[DFT-HSE06] tetragonal Au2 Rh1 Y1 (No. 123) (remark: without LO-TO splitting): ω_max(Γ) = 187 cm-1
[PET-OMAD-S (machine-learned potential)] orthorhombic Cu2 Ni1 Pt1 (No. 47) (remark: without LO-TO splitting): ω_max(Γ) = 252 cm-1
[PET-OMat-S (machine-learned potential)] tetragonal Al1 Ga2 In2 N5 (No. 119) (remark: without LO-TO splitting): ω_max(Γ) = 678 cm-1
[DFT-PBEsol] AgCdGaSe3 (Cm), on the lattice of AgCdInSe3 (remark: without LO-TO splitting): ω_max(Γ) = 236 cm-1
[DFT-PBEsol] GaAlP2 (P3m1), +3.6% shear strain between [1-100] and [0001] (remark: without LO-TO splitting): ω_max(Γ) = 439 cm-1
[DFT-PBEsol] trigonal Al4 Y1 Zn1 (No. 164) (remark: without LO-TO splitting): ω_max(Γ) = 434 cm-1
[DFT-PBEsol] trigonal Cs1 F6 K1 Pb1 (No. 156), (0001) plane strained biaxially by -2% (remark: without LO-TO splitting): ω_max(Γ) = 493 cm-1
[PET-OMat-S (machine-learned potential)] orthorhombic Au2 Na2 S1 Se3 (No. 38) (remark: without LO-TO splitting): ω_max(Γ) = 300 cm-1
[PET-OMat-S (machine-learned potential)] Ti4S3O3 (C2) (remark: without LO-TO splitting): ω_max(Γ) = 519 cm-1
[DFT-r2SCAN] rhombohedral Lu3 S2 (No. 166) (remark: without LO-TO splitting): ω_max(Γ) = 290 cm-1
[DFT (LDA)] inverse perovskite Sc₃InN, [111] axis strained uniaxially by -2% (remark: without LO-TO splitting): ω_max(Γ) = 524 cm-1
[DFT-PBEsol] ZnRhF6 (R-3) (remark: without LO-TO splitting): ω_max(Γ) = 598 cm-1
[optB88-vdW] trigonal Hf1 Pt1 S2 Se2 (No. 164) (remark: without LO-TO splitting): ω_max(Γ) = 312 cm-1
[r2SCAN+D3(BJ)] trigonal Hf2 Te6 Ti1 (No. 164), (0001) plane strained biaxially by -1% (remark: without LO-TO splitting): ω_max(Γ) = 260 cm-1
[DFT-PBEsol] NaLiIn2Te4 (I-4), +4.5% shear strain between [001] and [100] (remark: without LO-TO splitting): ω_max(Γ) = 275 cm-1
[DFT-PBEsol] Cu2HgPbSe4 (I-42m) (remark: without LO-TO splitting): ω_max(Γ) = 197 cm-1
[PET-OMat-S (machine-learned potential)] trigonal Hf1 N6 Ti4 V1 (No. 156) (remark: without LO-TO splitting): ω_max(Γ) = 575 cm-1
[DFT-r2SCAN] cubic inverse perovskite Ca₃GeO, [001] axis strained uniaxially by +1.5% (remark: without LO-TO splitting): ω_max(Γ) = 351 cm-1
[DFT-PBEsol] tetragonal Co2 Cu1 Hf3 (No. 123) (remark: without LO-TO splitting): ω_max(Γ) = 186 cm-1
[DFT-PBEsol] tetragonal dimanganese arsenide (Mn₂As) (No. 129) (remark: without LO-TO splitting): ω_max(Γ) = 332 cm-1
[HSE06+D3] monoclinic C₂H₆Zn (No. 14), at 2 gigapascals (remark: without LO-TO splitting): ω_max(Γ) = 3146 cm-1
[DFT-HSE06] tetragonal La1 Pd1 Si2 Zn1 (No. 119), at the lattice parameters of LaPdZnGe₂ (remark: without LO-TO splitting): ω_max(Γ) = 345 cm-1
[DFT-PBEsol] trigonal Al2 As1 Ga2 N3 (No. 156), at 5 gigapascals (remark: without LO-TO splitting): ω_max(Γ) = 691 cm-1
[MACE-MPA-0 (machine-learned potential)] tetragonal Ge7 Pb1 (No. 115) (remark: without LO-TO splitting): ω_max(Γ) = 256 cm-1
[PET-MAD-S 1.6 (machine-learned potential)] trigonal Au2 Ba1 Ca1 Sb2 (No. 164) (remark: without LO-TO splitting): ω_max(Γ) = 174 cm-1
[DFT-r2SCAN] tetragonal Br5 Cl1 Cs2 Li4 (No. 121), at 0.5 gigapascals (remark: without LO-TO splitting): ω_max(Γ) = 387 cm-1
[HISS] hexagonal Co1 Si1 Ti1 (No. 189), [112̄0] axis strained uniaxially by +2.4% (remark: without LO-TO splitting): ω_max(Γ) = 474 cm-1
[r2SCAN+D3(BJ)-ATM] cubic Ca3 O4 Sr1 (No. 221), (001) plane strained biaxially by +1% (remark: without LO-TO splitting): ω_max(Γ) = 418 cm-1
[DFT-PBEsol] A15 trichromium silicide, -3.6% biaxial strain parallel to (110), zero out-of-plane strain (remark: without LO-TO splitting): ω_max(Γ) = 498 cm-1
[DFT-HSE06] CuNiSi4 (R-3m) (remark: without LO-TO splitting): ω_max(Γ) = 352 cm-1
[SG4] orthorhombic scandium tantalate (ScTaO₄) (No. 65) (remark: without LO-TO splitting): ω_max(Γ) = 812 cm-1
[PET-MAD-S 1.6 (machine-learned potential)] hexagonal Al4 Mg1 Sr1 (No. 191), [112̄0] axis strained uniaxially by +2% (remark: without LO-TO splitting): ω_max(Γ) = 315 cm-1